Calculated properties

r2SCAN+rVV10 predicts that the band of the Si-Cl stretch of Cl bonded to Si (one mode per cell) at the reacting site before the step SiCl2(g) + Cl* → SiCl3* (at a surface Si atom) on Cl-terminated Si(110) (1.3 nm² cell) (remark: not checked against measurements; this method's intensities are noisy on Si and Ge, and weak ones by twofold or more) has an infrared intensity I_⊥ (per cell, field perpendicular to the surface plane) of 6.8 km/mol.
r2SCAN+rVV10 predicts that the band of the antisymmetric deformation of CH3 bonded to Si (12 modes per cell) on amorphous SiO2 with 4.1 Si-CH3 per nm² (1.5 nm² cell) (remark: not checked against measurements; one small patch, and a learned potential made the glass) has an infrared intensity I_⊥ (per cell, field perpendicular to the surface plane) of 9.9 km/mol.
rev-vdW-DF2 predicts that the band of the bend of NH bonded to two Si (2 modes per cell) at the reacting site after the step N-H* + SiH3(NiPr2) → N-SiH3* + HNiPr2 on β-Si3N4(0001) with 6.0 NH2 and 6.0 NH per nm² (1.5 nm² cell) (remark: not checked against measurements; the product may have lower forms) has an infrared intensity I_⊥ (per cell, field perpendicular to the surface plane) of 83 km/mol.
PBEsol gives the band of the O-H stretch of weakly hydrogen-bonded OH bonded to two Al (mixed with the O-H stretch of OH bonded to two Al; one mode per cell) at the reacting site after the step O-H* + SiH2Cl2 → O-SiH2Cl* + HCl on hydroxylated α-Al₂O₃(0001) surface with 15.3 bridging OH groups per nm² (1.4 nm² cell) (remark: not checked against measurements; the product may have lower forms) an infrared intensity I_⊥ (per cell, field perpendicular to the surface plane) of 99 km/mol.
r2SCAN+rVV10 predicts that the band of the bend of OH bonded to two Hf (the 3rd highest in wavenumber of 4 such; one mode per cell) at the reacting site before the step (O)2HfCl2* + H2O → (O)2HfCl(OH)* + HCl (earlier: HfCl4 binds at O-H and loses Cl as HCl, then the grafted group loses Cl as HCl to another O-H) on hydroxylated monoclinic HfO2(-111), with 2.3 terminal OH and 2.3 bridging OH per nm² (1.3 nm² cell) (remark: not checked against measurements) has an infrared intensity I_⊥ (per cell, field perpendicular to the surface plane) of 21 km/mol.
PBEsol gives the band of the in-plane vibration of H bonded to three W (mixed with the up-and-down vibration of H bonded to three W; the higher in wavenumber of 2 such; 2 modes per cell) at the reacting site after the step H2 → H* + H* (H2 dissociates at a bond to H) on bare tungsten (110) substrate (1.1 nm² cell) (remark: not checked against measurements; the product may have lower forms) an infrared intensity I_⊥ (per cell, field perpendicular to the surface plane) of 0.1 km/mol.